Computed values

| crystal | symmetry | theory | result |
|---|---|---|---|
| Cr2Pd9Bi | P4/mmm | r²SCAN | magnitude of the Cr spin magnetic moment with spin-orbit coupling 3.42 μ_B |
| C30H22Co2N4O10 | P-1 | r2SCAN+rVV10 | second-order elastic constant C11 47.6 GPa; second-order elastic constant C12 25.1 GPa; second-order elastic constant C13 53.7 GPa; second-order elastic constant C22 30.1 GPa; second-order elastic constant C23 39.1 GPa; second-order elastic constant C33 137 GPa |